Computed values

Crystal; Case; Method; Remark; Binding energy (positive if bound) relative to interstitial H 5.0 Å into the amorphous SiO2 (Fermi level at the CBM of 4H-SiC) [eV]
an O vacancy with added H near the interface of SiO2 on the polar faces of 4H-SiC (model 3); 0.8 Å into the amorphous SiO2 from interface 1, the Si face, (0001), of 4H-SiC against SiO2; r2SCAN meta-GGA; "one site in one model; its depth differs with its charge; not checked against measurements"; -0.03